Simulation summary

[r2SCAN on HSE06 geometries] gallium nitride, silicon–manganese defect pair (Si_Ga–Mn_Ga), charge +1, spin 2, about Cs symmetry, nucleus: Mn with 4 N at 1.94 to 2.09 Å, part of the defect and with the most spin (remark: not checked against measurements): nuclear quadrupole coupling constant of ⁵⁵Mn = 42.9 MHz